{"compound": "RuNb₃CrN₅", "space_group": "Imm2, no. 44", "method": "GGA-PBEsol", "total magnetic moment per atom [μB per atom]": 0.28}
{"compound": "La₃In₂Ga", "space_group": "P3̄m1, no. 164", "system": "(112̄0) plane strained biaxially by +0.8%", "method": "r²SCAN", "unit cell dimension a [Å]": 5.530, "c-axis length [Å]": 6.824, "ρ [g cm⁻³]": 6.621, "mean NN distance [Å]": 3.339, "shortest center-to-vertex distance in the In coordination polyhedron [Å]": 3.347, "d_max from In to its first coordination shell [Å]": 3.971}
{"compound": "Li2PbMnCl6", "space_group": "P-1", "system": "spins up-up-down", "method": "HSE06+SOC", "maximum local spin moment [Bohr magnetons]": 4.546, "largest magnitude of the atomic orbital moment μ_L [Bohr magnetons]": 0.002, "E − E(FM start) [meV per Mn atom]": -0.233}
{"compound": "ScTa₂Ga₄", "space_group": "I4/mmm, no. 139", "system": "keeping the ScV₂Ga₄ lattice", "method": "HSE", "theoretical band-gap energy [eV]": 0.00}
{"compound": "MgCd₅S₄Te₂", "space_group": "P3m1, no. 156", "method": "r²SCAN", "c13 [GPa]": 37.46, "c33 [GPa]": 83.34, "c44 [GPa]": 13.00, "VRH Poisson's ratio": 0.364, "polycrystalline P-wave velocity [km s⁻¹]": 3.892, "v_t (polycrystal) [km s⁻¹]": 1.802}
{"compound": "Cs₂RbAsF₆", "space_group": "Fm3̄m, no. 225", "system": "(110) plane strained biaxially by -1.2%", "method": "GGA-PBEsol", "theoretical band-gap energy [eV]": 4.40}
{"compound": "Sr₂Ca₂Sb₂S", "space_group": "I4/mmm, no. 139", "system": "applied [001]–[110] shear of +2.25%", "method": "MS-PBEl", "electron effective mass m* [m₀]": 0.29}
{"compound": "CrMnAl₂", "space_group": "P4/mmm, no. 123", "method": "HSEsol", "theoretical band-gap energy [eV]": 0.00}